DFT results

* rhombohedral Hf2Se6Zr (R-3), neutral missing Hf atom, pure-element reservoirs, 36-atom supercell: r2SCAN+D3(BJ)-ATM (remark: doubtful: it includes the strain energy of another functional's geometry) defect formation energy 7.90 eV
* ZrN (P63/mmc), (10-10) surface, 8.2 Å film: LDA work function φ 3.80 eV; vs lab value: ZrN (Fm-3m): work function = 3.9 eV
* indium, slab cut parallel to the (110) plane, thickness ≈ 15 Å, Sn substituted for the outermost In: PBE mean nearest-neighbour distance 3.333 Å, thickness between the outermost atoms 12.32 Å, separation between a replacement atom and the closest atom in the rest of the thin film 3.319 Å
* rhombohedral aluminum fluoride, neutral missing F atom, Al-rich limit, 32-atom supercell: PBEsol+D3(BJ) (remark: doubtful: it includes the strain energy of another functional's geometry) defect formation energy 2.27 eV